Calculated properties

Compound; Space group; System; Method; Remark; Result
anatase TiO2; -; (H(i) + H(i)) complex, charge +2, atom: O with 1 H at 0.98 Å and 3 Ti at 2.09 to 2.20 Å, 1.0 Å from the defect; r2SCAN ΔSCF; such values missed their lab check; "core-level O 1s binding-energy shift (relative to the perfect crystal) 1.90 eV; initial-state part of the O 1s shift (relative to the perfect crystal) 0.93 eV; final-state (screening) part of the O 1s shift (relative to the perfect crystal) 0.97 eV"
bare Si(100), with buckled dimers (p(2×2)); -; "O atom (in C5MoO5; bonded to C; O-C 1.14 Å) of reacted Mo(CO)6 (split into C5MoO5 (on Si) and CO (on Si)), coverage 0.85 per nm²"; PBEsol ΔSCF on r2SCAN+rVV10 geometries; "not checked against measurements; other products may be lower; less sure, as electrons probably drifted into a level that the hole pulls down"; core-level O 1s binding-energy shift (relative to O bonded to C in gaseous hexacarbonylmolybdenum) -1.23 eV
low-density amorphous structure of InGaZnO4 at 4.75 grams per cubic centimetre; -; O atom (neighbours Ga at 1.83 Å (which has 4 O), Zn at 1.98 Å (4 O), In at 2.09 Å (5 O)), defect-free, melt-quenched sample 7; HSE06 ΔSCF on r2SCAN geometries; "not checked against measurements; a learned potential made the glass"; core-level O 1s binding-energy shift (relative to its element's mean in the defect-free film) -0.07 eV
orthorhombic Hf0.5Zr0.5O2 between TiN(111) electrodes with 5.6 more O per nm²; -; "O atom (bonded to 1 Hf at 2.03 Å and 3 Ti at 2.12 to 2.15 Å; 3.1 Å from the defect's centre; 1.2 Å outside the electrode's outer plane that the polarization points towards) at Al on Hf's site (3.1 Å into the orthorhombic Hf0.5Zr0.5O2 from the electrode's outer plane that the polarization points towards) in a stack"; r2SCAN ΔSCF; "atoms' shifts narrowly missed their lab check; one small model of the interface; the oxide has a head-to-head domain wall"; core-level O 1s binding-energy shift (relative to the same atom without the defect) -0.51 eV
a-Al2O3/a-InGaZnO4 stack; -; "O atom (bonded to 3 Al at 1.80 to 1.98 Å; 4.7 Å from the defect's centre; 1.2 Å into the amorphous Al2O3 from the interface) at an O vacancy (charge +2; 2.0 Å into the amorphous Al2O3 from the interface) in a stack"; r2SCAN ΔSCF on HSE06 geometries; "atoms' shifts narrowly missed their lab check; one small model of the interface; includes a wider rearrangement of the stack; not converged with the cell's size"; core-level O 1s binding-energy shift (relative to the same atom without the defect) 1.29 eV
m-HfO2; -; point defect C(i), charge +2, atom: O with 1 C at 1.32 Å and 3 Hf at 2.25 to 2.49 Å, 1.3 Å from the defect; PBEsol ΔSCF on r2SCAN geometries; such values missed their lab check; "core-level O 1s binding-energy shift (relative to the same site in the perfect crystal) 3.43 eV; core-level O 1s binding-energy shift (relative to the mean over O's sites in the perfect crystal) 3.20 eV"
HfO2/SiO2 on Si(001) (model 2); -; "O atom (bonded to 2 Si at 1.59 to 1.63 Å with an angle of 147°; 3.0 Å into the amorphous SiO2 from the SiO2/HfO2 interface nearest the channel's lower face) in a stack"; PBEsol ΔSCF on HSE06 geometries; "atoms' shifts narrowly missed their lab check; one small model of the interface"; "core-level O 1s binding-energy shift (relative to the mean line inside the amorphous SiO2 on the channel's upper face) -0.10 eV; initial-state part of the O 1s shift (relative to the mean line inside the amorphous SiO2 on the channel's upper face) -0.24 eV; final-state (screening) part of the O 1s shift (relative to the mean line inside the amorphous SiO2 on the channel's upper face) 0.14 eV"
a-InGaO (In:Ga = 1:1); -; "O atom (of a hydroxyl; neighbours Ga at 2.06 Å (which has 5 O), In at 2.25 Å (5 O); H at 0.980 Å; 0.98 Å from the defect) at interstitial H (charge -1; as a hydroxyl; nearest metals Ga at 2.5 Å, In at 2.6 Å, Ga at 2.8 Å, In at 3.2 Å and In at 3.3 Å)"; r2SCAN ΔSCF; "a learned potential made the glass; metals trap two of the electrons, and in HSE06 such forms are almost never as stable as charge +1; without the cell's charged background, about 0.2 eV higher per unit of positive charge"; core-level O 1s binding-energy shift (relative to its element's mean in the defect-free film) 0.38 eV
amorphous phase of In-Ga-Zn-O with 4:1:1 cation stoichiometry; -; O atom (neighbours Ga at 1.85 Å (which has 5 O), In at 2.03 Å (4 O), In at 2.14 Å (6 O)), defect-free, melt-quenched sample 2; LAK ΔSCF on r2SCAN geometries; "not checked against measurements; a learned potential made the glass"; core-level O 1s binding-energy shift (relative to its element's mean in the defect-free film) 0.07 eV
m-HfO2(001)/a-SiO2 heterostructure; -; "O atom (bonded to 3 Hf at 2.04 to 2.09 Å; 5.9 Å into the monoclinic HfO2 from the interface) in a stack"; HSE06 ΔSCF; "atoms' shifts narrowly missed their lab check; one small model of the interface"; core-level O 1s binding-energy shift (relative to the mean line inside the monoclinic HfO2) -0.09 eV
a-InGaO (In:Ga = 3:1); -; "O atom (neighbours Ga at 1.86 Å (which has 4 O), In at 2.13 Å (5 O), In at 2.21 Å (5 O); 2.43 Å from the defect) at an O vacancy (charge +2; the missing O was bonded to 3 In and 1 Ga; nearest metals In at 2.2 Å, Ga at 2.3 Å, In at 2.3 Å, In at 2.8 Å and Ga at 3.1 Å)"; HSE06 ΔSCF on r2SCAN geometries; "not checked against measurements; a learned potential made the glass; without the cell's charged background, about 0.2 eV higher per unit of positive charge"; core-level O 1s binding-energy shift (relative to its element's mean in the defect-free film) 0.60 eV
wurtzite AlN; P6_3mc, no. 186; (O(N) + O(N)) complex, charge 0, atom: O with 3 Al at 1.80 to 1.82 Å, part of the defect; PBEsol ΔSCF on r2SCAN geometries; such values missed their lab check; core-level O 1s binding-energy shift (relative to O on N's site at charge +1) -2.31 eV
Al2O3 on Si(001); -; "O atom (bonded to 1 Si at 1.68 Å and 2 Al at 1.84 to 2.10 Å; 1.8 Å from the defect's centre; 1.2 Å into the amorphous Al2O3 from the interface) at an O vacancy (charge 0; 0.2 Å into the amorphous Al2O3 from the interface) in a stack"; PBEsol ΔSCF on HSE06 geometries; "atoms' shifts narrowly missed their lab check; one small model of the interface; includes a wider rearrangement of the stack"; "core-level O 1s binding-energy shift (relative to the same atom without the defect) -0.46 eV; initial-state part of the O 1s shift (relative to the same atom without the defect) -0.27 eV; final-state (screening) part of the O 1s shift (relative to the same atom without the defect) -0.19 eV"
α-quartz SiO2; P3_221, no. 154; (C(Si) + V(Si)) complex, charge 0, atom: O with 2 O at 1.42 to 1.49 Å, part of the defect; PBEsol ΔSCF on r2SCAN geometries; "such values missed their lab check; less sure, as charge may have moved towards the hole"; core-level O 1s binding-energy shift (relative to the perfect crystal) 2.60 eV
nitrided SiO2 layer on (001)-oriented Si; -; "O atom (bonded to 2 Si at 1.61 to 1.64 Å with an angle of 152°; 2.0 Å from the defect's centre; 5.5 Å into the amorphous SiO2 from the interface) at a Si dangling bond (backed by three O) with added F (charge 0; 5.6 Å into the amorphous SiO2 from the interface) in a stack"; r2SCAN ΔSCF on HSE06 geometries; "atoms' shifts narrowly missed their lab check; one small model of the interface"; core-level O 1s binding-energy shift (relative to the mean line inside the amorphous SiO2 without the defect) 0.32 eV
a-Al2O3-coated WSe2 monolayer; -; "O atom (bonded to 4 Al at 1.86 to 2.27 Å; 6.1 Å into the amorphous Al2O3 from the interface) in a stack"; HSE06 ΔSCF on HSE06+D3(BJ) geometries; "atoms' shifts narrowly missed their lab check; one small model of the interface"; core-level O 1s binding-energy shift (relative to the mean line inside the amorphous Al2O3) -0.12 eV
amorphous SiO2 on amorphous InGaZnO4; -; "O atom (bonded to 2 In at 1.97 to 2.01 Å and 1 Zn at 1.98 Å; 3.7 Å from the defect's centre; 1.0 Å into the amorphous InGaZnO4 from the interface) at an O vacancy with added H (charge +2; spin moment 1 μB; 1.4 Å into the amorphous InGaZnO4 from the interface) in a stack"; PBEsol ΔSCF on HSE06 geometries; "atoms' shifts narrowly missed their lab check; one small model of the interface; the mean of any spin-split line; includes a wider rearrangement of the stack; atoms move off their sites; the passivant doesn't stay bonded at the defect"; core-level O 1s binding-energy shift (relative to the same atom without the defect) 0.29 eV
(111) surface of iridium with 25% of its fcc hollows occupied by oxygen in a 2×2 superstructure; -; "O atom (bonded to H and C, and to Ir of the surface; donating an H bond to O) of intact adsorbed EtOH, at a coverage of 0.98/nm²"; r2SCAN ΔSCF on r2SCAN+rVV10 geometries; not checked against measurements; "core-level O 1s binding-energy shift (relative to O bonded to H and C in gaseous EtOH, after adding the adsorbate-free surface's work function) -0.38 eV; initial-state part of the O 1s shift (relative to O bonded to H and C in gaseous EtOH, after adding the adsorbate-free surface's work function) 2.86 eV; final-state (screening) part of the O 1s shift (relative to O bonded to H and C in gaseous EtOH, after adding the adsorbate-free surface's work function) -3.24 eV"
α-Al2O3; R-3c; C on O's site next to a vacancy of O, charge +2, atom: O with 1 C at 1.75 Å and 4 Al at 1.85 to 2.24 Å, 1.7 Å from the defect; PBEsol ΔSCF on r2SCAN geometries; "such values missed their lab check; less sure, as charge may have moved towards the hole"; core-level O 1s binding-energy shift (relative to the perfect crystal) 1.82 eV
clean Ru(0001); -; O atom (bonded to H and C, and to Ru of the surface) of intact adsorbed CF3COOH, at a coverage of 0.99/nm²; PBEsol ΔSCF on r2SCAN+rVV10 geometries; not checked against measurements; core-level O 1s binding-energy shift (relative to O bonded to H and C in gaseous CF3COOH, after adding the adsorbate-free surface's work function) -3.57 eV
monoclinic ZrO2; P2_1/c, no. 14; (Cl(O) + O(i)) complex, charge +1, on the O site with 3 Zr at 2.05 to 2.16 Å, atom: O with 1 O at 1.49 Å and 2 Zr at 2.14 to 2.26 Å, part of the defect; PBEsol ΔSCF on r2SCAN geometries; such values missed their lab check; core-level O 1s binding-energy shift (relative to the mean over O's sites in the perfect crystal) 2.01 eV
clean Cu(111); -; "O atom (in C8H8O2Ru; bonded to C; one of 2 alike) of reacted tricarbonyl(1,3-cyclohexadiene)ruthenium (split into C8H8O2Ru (on Cu) and CO (on Cu)), at a coverage of 1.14/nm²"; PBEsol ΔSCF on r2SCAN+rVV10 geometries; "not checked against measurements; other products may be lower"; core-level O 1s binding-energy shift (relative to O bonded to C in gaseous Ru(chd)(CO)3, after adding the adsorbate-free surface's work function) -2.23 eV
SiO2 on the {0001} faces of 4H-SiC; -; "O atom (bonded to 2 Si at 1.65 to 1.66 Å with an angle of 121°; 2.8 Å from the defect's centre; 1.0 Å into the amorphous SiO2 from the interface at the Si face (0001) of 4H-SiC) at an O dangling bond (backed by one Si) with F in place of the O (charge 0; 3.3 Å into the amorphous SiO2 from the interface at the Si face (0001) of 4H-SiC) in a stack"; HSE06 ΔSCF; "atoms' shifts narrowly missed their lab check; one small model of the interface"; core-level O 1s binding-energy shift (relative to the mean line inside the amorphous SiO2 without the defect) -0.81 eV
amorphous In-Zn oxide (In:Zn = 2:1); -; "O atom (neighbours In at 2.11 Å (which has 6 O), In at 2.20 Å (6 O), In at 2.22 Å (6 O), In at 2.58 Å (4 O); 2.79 Å from the defect) at an O vacancy holding one H (charge +1; as H on metal; the missing O was bonded to 3 In; nearest metals In at 2.0 Å, In at 2.1 Å, In at 2.8 Å, In at 3.3 Å and In at 3.7 Å)"; r2SCAN ΔSCF; "not checked against measurements; a learned potential made the glass; without the cell's charged background, about 0.2 eV higher per unit of positive charge"; core-level O 1s binding-energy shift (relative to its element's mean in the defect-free film) 0.02 eV